Ba2AgSb [Fm-3m]
functional: r2SCAN+rVV10
cell volume per atom: 35.2 Å3/atom

CeB4C2 [I4/mmm]
functional: r2SCAN
modulus of rigidity: 196 GPa
modulus of elasticity: 456 GPa

NaNiRuO<sub>4</sub> [Imma, No. 74]
functional: r2SCAN+U
cell volume per atom: 11.8 Å3/atom

NaAg2TaS4 [P-42m]
functional: r2SCAN
enthalpy of formation: -0.82 eV per atom